* alpha-BaCu2Se2: DFT-r2SCAN magnetic moment 0.00 μB/atom
* TbNiAs [No. 187]: DFT-r2SCAN formation energy -1.18 eV atom⁻¹
* FeSi-type ReSi: DFT-r2SCAN formation energy -0.29 eV atom⁻¹; vs expt.: formation enthalpy = -52.9 kJ/mol, or -0.274 eV/atom (298 K)
* BaBi2O4 [No. 12]: DD-RSH-CAM with spin-orbit coupling calculated Eg 5.25 eV